With PBEsol+DMFT, we obtain for a Zn_Mg center in Au2MnMg [P4/mmm] (1 of 8 replaced) a largest long-lived d-shell local moment in the paramagnetic state of 3.772 μB and a highest instantaneous on-site magnetic moment of the d electrons of 3.861 μB.